## hafnium titanate (P21/m, monoclinic)
GGA-PBEsol results
calculated band gap: 2.81 eV
measured: HfTiO4 (orthorhombic, Pbcn): optical gap = 3.42 eV (nanostructure, nanocrystalline sputtered film, allowed indirect transition, optical transmission)